{"compound": "α-cristobalite SiO2(101) with 4.9 Q3 silanols (single Si-OH) per nm²", "system": "reaction Hf-O-H* + Hf(NMe2)4 → Hf-O-Hf(NMe2)3* + HNMe2 (next cycle's ligand exchange; following O-H* + HfCl4 → O-HfCl3* + HCl and then O-HfCl3* + H2O → O-HfCl2(OH)* + HCl and then O-HfCl2(OH)* + H2O → O-HfCl(OH)2* + HCl and then O-HfCl(OH)2* + H2O → O-Hf(OH)3* + HCl; the grafted Hf is bonded to one O and one OH of the surface), 1.63 nm² cell", "method": "rev-vdW-DF2//r²SCAN+rVV10", "remark": "not checked against measurements; other bonds change too", "energy of reaction between isolated reactants and isolated products [eV]": -1.35, "ΔE_rxn from the separated reactants to the adsorbed products, prior to desorption [eV]": -2.64, "energy of desorption of the gaseous product [eV]": 1.28}